Crystal, Space group, Case, Functional, Remark, Result
BiTl2ScS4, P2/m, "Cl incorporated on the S sublattice (6-fold site), 1 in 16", r²SCAN, -, lattice constant a 6.906 Å; lattice constant b 3.888 Å; lattice constant c 7.930 Å; mean distance from the doped site to its 6 nearest neighbours 3.111 Å; change in volume per atom 1.107 %
RhLaC2, P41, "Ni incorporated on the Rh sublattice, 1 in 8", r²SCAN, -, lattice constant a 3.968 Å; lattice constant c 15.23 Å; mean distance from the doped site to its 4 nearest neighbours 1.989 Å; change in volume per atom -1.209 %
Al6Ge5, R-3c, "Si incorporated on the Ge sublattice (6-fold site), 1 in 30", r²SCAN, -, lattice constant a 11.45 Å; lattice constant c 11.67 Å; mean distance from the doped site to its 6 nearest neighbours 2.574 Å; change in volume per atom -0.129 %
Al4Pt3Sr2Ge, P-4m2, "Zn incorporated on the Ge sublattice, 1 in 4", r²SCAN, -, lattice constant a 4.396 Å; lattice constant c 10.35 Å; mean distance from the doped site to its 4 nearest neighbours 2.586 Å; change in volume per atom 0.138 %
ordered In0.4Al0.6P, Cm, -, r²SCAN, -, lattice constant a 13.20 Å; lattice constant b 3.985 Å; lattice constant c 9.773 Å
InPd4Sc2Y, R-3m, -, PBEsol, -, lattice constant a 4.678 Å; lattice constant c 22.92 Å
CoPtO2, R-3m, "Ge incorporated on the Co sublattice, 1 in 7", r²SCAN, -, lattice constant a 2.841 Å; lattice constant c 17.92 Å; mean distance from the doped site to its 6 nearest neighbours 1.898 Å; change in volume per atom 1.703 %
ZrSc3O, Cm, -, r²SCAN, -, lattice constant a 10.32 Å; lattice constant b 6.469 Å; lattice constant c 5.747 Å
Bi3LuO6, R-3, -, r²SCAN, -, lattice constant a 10.33 Å; lattice constant c 10.96 Å
A15 Nb3Al, Pm-3n, "Ru substituting for Nb, 1 in 24", r²SCAN, -, lattice constant a 5.163 Å; mean distance from the doped site to its 14 nearest neighbours 2.976 Å; change in volume per atom -1.147 %
Al2Pt3Sr, P6/mmm, "Si incorporated on the Al sublattice, 16.7% Si", r²SCAN, -, lattice constant a 5.686 Å; lattice constant c 3.879 Å; mean distance from the doped site to its 6 nearest neighbours 2.472 Å; change in volume per atom -0.758 %
tetragonal MoSrO4, -, "Ce incorporated on the Sr sublattice, 1 in 4", PBEsol, -, lattice constant a 5.353 Å; lattice constant c 11.72 Å; mean distance from the doped site to its 8 nearest neighbours 2.456 Å; change in volume per atom -2.579 %
B20 AlPt, -, "Cr incorporated on the Al sublattice, 1 in 16", r²SCAN, -, lattice constant a 4.885 Å; mean distance from the doped site to its 7 nearest neighbours 2.665 Å; change in volume per atom 0.442 %
pyrite-type PdN2, -, -, r²SCAN, "doubtful: the k-mesh, or the interpolation on it, may be too coarse", lattice constant a 5.050 Å
Ag2ThRb2Se4, C2/m, "Sb incorporated on the Se sublattice (4-fold site), 25% Sb", r²SCAN, -, lattice constant a 16.31 Å; lattice constant b 4.220 Å; lattice constant c 8.466 Å; mean distance from the doped site to its 4 nearest neighbours 2.912 Å; change in volume per atom 4.538 %
HgCu2SiS4, Pmn21, "Ga incorporated on the Hg sublattice, 1 in 4", r²SCAN, -, lattice constant a 7.678 Å; lattice constant b 6.401 Å; lattice constant c 6.220 Å; mean distance from the doped site to its 4 nearest neighbours 2.464 Å; change in volume per atom -0.489 %
monoclinic BiBaO3, C2/m, "C incorporated on the O sublattice (3-fold site), 16.7% C", r²SCAN, -, lattice constant a 10.66 Å; lattice constant b 6.161 Å; mean distance from the doped site to its 2 nearest neighbours 2.204 Å; change in volume per atom 0.300 %
SnCu2MgTe4, I-42m, "Hf incorporated on the Sn sublattice, 1 in 4", r²SCAN, -, lattice constant a 6.234 Å; lattice constant c 12.34 Å; mean distance from the doped site to its 4 nearest neighbours 2.745 Å; change in volume per atom -0.058 %
SnZnRhRu, F-43m, "Ga incorporated on the Zn sublattice, 1 in 8", r²SCAN, -, lattice constant a 6.198 Å; mean distance from the doped site to its 8 nearest neighbours 2.653 Å; change in volume per atom 0.112 %
ordered AuIn0.5Al1.5, P-4m2, "Ge incorporated on the In sublattice, 1 in 4", r²SCAN, -, lattice constant a 4.320 Å; lattice constant c 6.155 Å; mean distance from the doped site to its 10 nearest neighbours 2.902 Å; change in volume per atom -1.448 %
PtS, P42/m, "Ge incorporated on the S sublattice, 1 in 16", r²SCAN, -, lattice constant a 6.449 Å; lattice constant c 6.678 Å; mean distance from the doped site to its 4 nearest neighbours 2.441 Å; change in volume per atom 0.867 %
HfI4, P2/c, "Zr incorporated on the Hf sublattice, 12.5% Zr", HSE06+D3, -, lattice constant a 7.404 Å; lattice constant b 8.645 Å; lattice constant c 7.103 Å; mean distance from the doped site to its 6 nearest neighbours 2.870 Å; change in volume per atom -0.485 %
HP-Bi2O3, P31c, "Pd incorporated on the Bi sublattice (5-fold site), 6.25% Pd", r²SCAN, -, lattice constant a 7.727 Å; lattice constant c 6.083 Å; mean distance from the doped site to its 5 nearest neighbours 2.079 Å; change in volume per atom -0.692 %
Cu5Ag2Ni, R3m, "Li incorporated on the Cu sublattice (site 2 of 5), 5% Li", r²SCAN, "doubtful: the k-mesh, or the interpolation on it, may be too coarse", lattice constant a 2.661 Å; lattice constant c 50.71 Å